First-principles data

MgO, beryllium–vacancy pair moving on the magnesium sublattice, path: the lowest for long-range travel, charge -2
functional: HSE
remark: a rival form or path lies close; not checked against measurements
migration volume (positive if pressure raises the barrier): 4.5 Å3
rate of change of the diffusion barrier with equibiaxial tensile strain in the (001) plane, lowest value over orientations: -97 meV/%
biaxial strain sensitivity of the activation energy for migration, (001) plane, tension positive, signed maximum over orientations: -41 meV/%
smallest signed change in migration barrier per unit tensile strain over all orientations, uniaxial stress along [110]: -138 meV/%
maximum strain derivative of the migration barrier over orientations, uniaxial stress along [110] (tensile strain positive): 45 meV/%